Computed values

Crystal  Space group  Case  Method  Surface energy [J/m2]
LaRhP  P63/mmc  (11-20) surface, 6.1 Å film  DFT (PBEsol)  1.51